DFT results

Calculations on Pb4CdS3Se2 (space group R3m) with SevenNet-0 (machine-learned potential) yield a formation energy of -0.54 eV per atom. Calculations on Au substituting for Ni in BaNiO2 (space group Cmcm) (1 in 8) with SOGGA yield a net spin moment of the cell of 1 μB and a largest spin moment on one atom of 0.158 μB. With HSE06 hybrid DFT, we obtain for a neutral O monovacancy in La2Y2Sn2O (space group I4/mmm, #139) (35-atom cell, from the pure elements) (remark: doubtful: it includes the strain energy of another functional's geometry) a formation energy of 6.20 eV. With r2SCAN meta-GGA, we obtain for Mg4La4N4SO3 (space group Cm, #8) a density of 4.683 g/cm³, a mean distance to the nearest neighbour of 2.136 Å, a lattice constant a of 11.67 Å, a lattice constant b of 7.674 Å, a lattice constant c of 8.279 Å and a β of the conventional cell of 131.0 °. Calculations on the (1 1 0) face of Cs2GeBr6 (space group Fm-3m, #225) (7.5 Å film) with r2SCAN meta-GGA yield an ionization potential of 6.68 eV. With HSE06+D3(BJ), we obtain for a sheet of HBiSe2O6 (space group Cmc21) (2 layers) a calculated smallest direct gap of 4.378 eV. Calculations on substitutional Ga on the Sn site in Sc2Pd2Sn (space group P4/mbm, #127) (1 in 6) with optPBE-vdW yield a density of states within about 0.4 eV of the Fermi level of 0.608 states/eV per atom. With DFT-LDA, we obtain for the (1 0 0) face of Cu8P (space group I4/mmm, #139) (7.6 Å film) a density of states within about 0.2 eV of the Fermi level of 0.241 states/eV per atom. Calculations on a neutral Ga monovacancy in ZrIn2Ga (space group P4/mmm, #123) (32-atom cell, from the pure elements) with HSE06 hybrid DFT (remark: doubtful: it includes the strain energy of another functional's geometry) yield a formation energy of 0.83 eV. With HSE06 hybrid DFT, we obtain for Co4InS8 (space group F-43m, #216) a density of states within about 0.4 eV of the Fermi level of 0.374 states/eV per atom. With r2SCAN+SOC, we obtain for the (10-10) surface of Ta6Nb (space group R-3) (10.6 Å film) a calculated band gap of 0.00 eV. Calculations on LaNi2Pt2Ga6 (space group Amm2, #38) with OFR2 yield a density of states within about 0.4 eV of the Fermi level of 0.379 states/eV per atom. With r2SCAN meta-GGA, we obtain for neutral antisite Sr on the Li sublattice in Li3SrNb4O12 (space group Im-3, #204) (40-atom cell) a mean outward shift of the defect site's first shell of neighbours of 0.220 Å and a largest shift of a host atom of 0.222 Å. With optB88-vdW, we obtain for RbPd2F5 (space group Imma) a density of states within about 0.4 eV of the Fermi level of 0.558 states/eV per atom. Calculations on RhInBi (space group F-43m, #216) with DFT (PBEsol) yield a density of states within about 0.4 eV of the Fermi level of 0.444 states/eV per atom. With r2SCAN+D3(BJ)-ATM, we obtain for a neutral Ta monovacancy in HfTaPd6 (space group P63/mmc, #194) (48-atom cell) a density of states within about 0.4 eV of the Fermi level of 0.232 states/eV per atom. With MACE-MPA-0 (machine-learned potential), we obtain for substitutional Cd on the Mg site in MgBeSi2P4 (space group I-4, #82) (1 in 4) a substitution energy of 0.84 eV. Calculations on the (1 1 0) face of V4Ru3Co (space group P4/mmm, #123) (8.4 Å film) with DFT (PBEsol) yield a surface energy of 2.53 J/m². With r2SCAN meta-GGA, we obtain for Ti8Si2CN3 (space group Cm, #8) a density of 4.784 g/cm³, a mean distance to the nearest neighbour of 2.147 Å, a lattice constant a of 10.19 Å, a lattice constant b of 3.144 Å, a lattice constant c of 10.68 Å and a β of the conventional cell of 90.15 °. With r2SCAN+rVV10, we obtain for RbNiBr3 (space group P63/mmc, #194) (remark: not the ground state) a net magnetic moment of 0.40 μB per atom. With PET-OMat-S (machine-learned potential), we obtain for Au4GeSb3 (space group Pm-3m) a volume of 22.9 Å³ per atom. Calculations on the (0 1 0) face of Rh2B (space group Pnma, #62) (5.7 Å film) with SG4 yield a work function of 4.86 eV. Calculations on a neutral Sb monovacancy (next to 2 Al and 2 In) in In3Al2AsSb4 (space group C2, #5) (30-atom cell, from the pure elements) with DFT-LDA (remark: doubtful: it includes the strain energy of another functional's geometry) yield a formation energy of 3.20 eV. Calculations on neutral antisite Sn on the Ga sublattice in Ca3PtGa3Sn2 (space group P31m, #157) (27-atom cell, from the pure elements) with HSE06 hybrid DFT (remark: doubtful: it includes the strain energy of another functional's geometry) yield a formation energy of -0.07 eV. Calculations on CsRbInBiI6 (space group R3) with DFT-LDA yield a volume of 44.7 Å³ per atom. Calculations on O substituting for N in ScZr4N4 (space group I4/m) (1 in 16) with r2SCAN meta-GGA yield a substitution energy of -1.45 eV. Calculations on substitutional vanadium on the Ti site in TiCuAl5 (space group R3m, #160) (1 in 4) with DFT (PBEsol) yield a substitution energy of 0.36 eV. Calculations on Cl substituting for Te in a sheet of Sc2PTe2 (7.14% Cl) with r2SCAN meta-GGA yield a height between the outermost atoms of 6.853 Å, a mean distance from the doped site to its 3 nearest neighbours of 2.592 Å and a change in area per atom of 0.152 %. Calculations on the (101) surface of Ta2Ge (space group I4/mcm) (6.0 Å film) with r2SCAN meta-GGA yield a surface energy of 2.28 J/m². With HSEsol, we obtain for the (0 0 1) face of IrCo8 (space group I4/mmm, #139) (7.0 Å film) (remark: doubtful: the cells may be in different spin or electronic states, so their differences needn't come from the stated change) a density of states within about 0.2 eV of the Fermi level of 0.242 states/eV per atom, a spin polarisation near the Fermi level of -6.29 % and a largest spin moment on one atom of 2.188 μB. With r2SCAN meta-GGA, we obtain for the (11-20) face of IrNi2Sb6 (space group P-31m, #162) (6.6 Å film) a density of states within about 0.2 eV of the Fermi level of 0.580 states/eV per atom. With r2SCAN meta-GGA, we obtain for substitutional P on the Se site in Y3Sb2Se (space group P-3m1, #164) (1 in 4) a lattice constant a of 4.283 Å, a lattice constant c of 10.49 Å, a mean distance from the doped site to its 6 nearest neighbours of 2.888 Å and a change in volume per atom of -0.498 %.